According to HSE06, Ga2VPO8 (P-4) ((1,1) superlattice) has a mean atomic volume of 17.4 Å³/atom.